PBE+D4 predicts that InAlSb2 (I-42d) (+2% biaxial strain in the (001) plane) has a volume of 32.6 Å³/atom. PET-OMat-S (machine-learned potential) gives Hf3ZrN4 (Cmmm) a lowest optical phonon at the zone centre (negative if imaginary) of 110.5 cm⁻¹. DFT-PBEsol gives K6SiTe (Pmmm, No. 47) an energy of formation of -0.18 eV/atom. DFT-PBE predicts that Mg5ZnO6 (C2/m) (+2% biaxial strain in the (001) plane) has a volume of 10.0 Å³/atom.